DFT results

Q: What does MACE-MPA-0 (machine-learned potential) give for the zirconium molybdenum nitride Zr3MoN2 (Imm2, orthorhombic)?
A: The lowest optical phonon at the zone centre (negative if imaginary) is 97.15 cm⁻¹.

Q: What does PET-MAD-S 1.6 (machine-learned potential) give for Ge5SiN8 (I-4)?
A: The lowest optical phonon at the zone centre (negative if imaginary) is 158.6 cm⁻¹.

Task: estimate the MACE-MPA-0 (machine-learned potential) result for LaCN (C2/m).
Answer: lowest optical phonon at the zone centre (negative if imaginary) -148.8 cm⁻¹

Q: What does DFT (LDA) give for cubic perovskite barium zirconate ((001) plane strained biaxially by +0.75%)?
A: The lowest optical phonon at the zone centre (negative if imaginary) is 96.07 cm⁻¹ and the mean electronic relative permittivity is 4.930.
In experiments on unstrained BaZrO3 (Pm-3m), the electronic permittivity is 4.

Q: What does DFT (PBE) give for ordered PbGe0.5Sn0.5 (R3m, rhombohedral)?
A: The lowest optical phonon at the zone centre (negative if imaginary) is 24.86 cm⁻¹.

Q: What does DFT (PBEsol) give for the Na-Mg-Sn compound Na2MgSn (P6_3/mmc, hexagonal) ((0001) plane strained biaxially by -1.5%)?
A: The lowest optical phonon at the zone centre (negative if imaginary) is 46.89 cm⁻¹.

Q: What does MACE-MPA-0 (machine-learned potential) give for the Ir-Pt compound IrPt (R-3m, rhombohedral) ((10-10) plane strained biaxially by +1.5%)?
A: The lowest optical phonon at the zone centre (negative if imaginary) is 79.29 cm⁻¹.

Task: estimate the DFT (r2SCAN) result for VZn3 (Pm-3m).
Answer: lowest optical phonon at the zone centre (negative if imaginary) 159.3 cm⁻¹

Q: What does PET-OMAD-S (machine-learned potential) give for the yttrium scandium nitride YSc2N3 (Immm, orthorhombic)?
A: The lowest optical phonon at the zone centre (negative if imaginary) is 187.3 cm⁻¹.

Task: estimate the PET-OMat-S (machine-learned potential) result for the Mn-Fe-Co-Ni compound MnFe3Co2Ni2 (Fmmm, orthorhombic).
Answer: lowest optical phonon at the zone centre (negative if imaginary) -95.23 cm⁻¹

Q: What does SevenNet-l3i5 (machine-learned potential) give for the strontium hafnium iodide SrHfI2 (P-3m1, trigonal)?
A: The lowest optical phonon at the zone centre (negative if imaginary) is 61.13 cm⁻¹.

Q: What does DFT (PBEsol) give for rock-salt zirconium nitride (-1.6% axial strain in the [110] direction)?
A: The lowest optical phonon at the zone centre (negative if imaginary) is 495.7 cm⁻¹.

Q: What does PET-OMat-S+D3(BJ) (machine-learned potential) give for ordered In0.5Ga0.5P (P3m1, trigonal) ((0001) plane strained biaxially by +3%)?
A: The lowest optical phonon at the zone centre (negative if imaginary) is 46.22 cm⁻¹.

Task: estimate the Stillinger-Weber (force field) result for Zn2SeTe (R3m) (-3% biaxial strain in the (0001) plane).
Answer: lowest optical phonon at the zone centre (negative if imaginary) 75.44 cm⁻¹

Q: What does PET-OMAD-S+D3(BJ) (machine-learned potential) give for In3PAsSb (Imm2, orthorhombic)?
A: The lowest optical phonon at the zone centre (negative if imaginary) is 37.38 cm⁻¹.

Q: What does DFT (PBE) give for Hg2ZnS2Se (P3m1, trigonal) (-2% axial strain in the [1-100] direction)?
A: The lowest optical phonon at the zone centre (negative if imaginary) is 22.37 cm⁻¹.